We ran r2SCAN on ordered Sn₀.₂Si₀.₈C (space group #44) and found that its bulk modulus is 205 GPa.
We ran r2SCAN on LaYCu₂O₂Te₂ (space group #99) (remark: without LO-TO splitting) and found that its top zone-centre optical mode is 443 cm⁻¹.
We ran LDA on Ba2AlTaO6 (space group Fm-3m) and found that its formation energy from the elements is -3.5 eV per atom.
We ran PBEsol on ScTiN2 (space group R-3m) and found that its C13 is 135.4 GPa, its C33 is 504.3 GPa, its C44 is 200.0 GPa, its direction-averaged Drude plasma frequency is 5.816 eV, its basal-plane Drude plasma energy ħω_p is 5.812 eV and its c-axis Drude plasma frequency is 5.823 eV.
We ran optB88-vdW on Mo3Cu (space group P2/m) and found that its electronic DOS in a window of about ±0.2 eV centered on the Fermi energy is 0.790 states/eV per atom and its avg. Fermi velocity v_F is 4.181 10⁵ m/s.
We ran PBEsol on ZnAl2SnN4 (space group I-4) and found that its bulk modulus is 175 GPa.
We ran r2SCAN on Mo₂IrRu₅Al₄ (space group #139) and found that its electronic DOS in a window of about ±0.4 eV centered on the Fermi energy is 0.442 states/eV per atom, its frequency of the highest optical mode at Γ in the computed cell is 393.4 cm⁻¹ and its mixing energy relative to MoIr₃Al₂ and MoRu₃Al₂ in the P4/mmm structure is -25.36 meV per atom.
We ran rVV10 on LuY₄ (space group #87) and found that its electronic DOS in a window of about ±0.2 eV centered on the Fermi energy is 1.623 states/eV per atom.
When Li₂InGaSe₄ (space group #121) is calculated with PBEsol (remark: doubtful), the orientationally averaged electronic relative permittivity ε_r,∞ is 6.258 and the n_avg (long-wavelength limit, mean over directions) is 2.502.
We ran MS-PBEl on ZrSn₂SSe₅ (space group #156) and found that its hole effective mass (harmonic mean over directions) is 0.572 m0.
When SrPtO3 (space group Cmcm) is calculated with LDA, the electron band mass is 1.23 m0.
When ScInSe2 (space group R-3m) is calculated with PET-OMAD-S (machine-learned potential), the Voigt–Reuss–Hill shear modulus is 25.12 GPa, the E_VRH is 63.41 GPa, the C11 is 76.34 GPa, the C12 is 22.29 GPa, the C13 is 30.57 GPa and the C33 is 82.14 GPa.